Simulation summary

r²SCAN, averaged at 300 K gives GeTe₃I₂ (P3̄m1, No. 164) a mean hole mass of 0.79 mₑ.